r²SCAN predicts that HfNi6Si6 (space group P6/mmm, No. 191) has a formation energy per atom of -0.53 eV/atom.

v2-sregTM gives the AlMo6Ti2 (001) surface (space group C2/m, No. 12) (9.6 Å film) a work function φ of 3.71 eV.

HSE gives Al replacing Cd (Al(Cd)) (next to 2 Se and 2 Te) in Cd2MgSeTe2 (space group Imm2, No. 44) (1 in 10) a calculated widest gap in the density of states around E_F of 1.685 eV and a calculated gap between the highest occupied and lowest unoccupied levels of 0.000 eV.

HSE gives the Ba4InO (001) surface (space group I4_1/a, No. 88) (18.0 Å film) a calculated E_gap of 0.00 eV.

PET-OMAD-S (machine-learned potential) gives AsGaInP (space group Pmm2, No. 25) an average volume per atom of 24.0 Å³ per atom.

HISS predicts that a 2D form of Mo2S5Se5W3 (space group Cm, No. 8) (2 layers) has a conduction-band effective mass of 0.35 m0.

r²SCAN predicts that the BaBrHO (010) surface (space group Pnma, No. 62) (4.3 Å film) has a surface formation energy of 0.32 J/m^2.

GGA-PBEsol predicts that IrO6Sc2 (space group P4_2/mnm, No. 136) has an average volume per atom of 11.5 Å³ per atom.

HSE predicts that a film, in (11-20) orientation, of CZr3 (about 8 Å thick) has a work function φ of 3.07 eV.

r²SCAN gives ordered Sc8Se0.5S0.5 (space group P-62m, No. 189) a formation energy per atom of -0.44 eV/atom.

PBEsol+D3(BJ) predicts that Ga substituting for Cu in CuBC4N4 (space group P-43m) (1 in 4) has a total spin moment per cell of 2 Bohr magnetons and a maximum atom-resolved spin moment of 0.130 Bohr magnetons.

MACE-MPA-0 (machine-learned potential) predicts that Li2Nb2Se3S (space group P3m1) has a polycrystalline shear modulus in the Voigt-Reuss-Hill approximation of 46.16 GPa, a Young's modulus (Voigt–Reuss–Hill average) of 113.1 GPa, an elastic stiffness coefficient c11 of 166.1 GPa, an elastic stiffness coefficient c12 of 51.39 GPa, an elastic stiffness coefficient c13 of 29.36 GPa and an elastic stiffness coefficient c33 of 95.05 GPa.